1. MoCp(CO)2(NO) adsorbed on Mo(110) precovered with 9.1 CO per nm², slab area 1.75 × 10⁻¹⁴ cm² per cell: rev-vdW-DF2 (remark: an adsorbed state may be short-lived) r_max(C–O), adsorbate-internal bonds 1.33 Å, intramolecular Mo–N bond length of the adsorbed species 1.99 Å, intramolecular N–O bond length of the adsorbed species 1.44 Å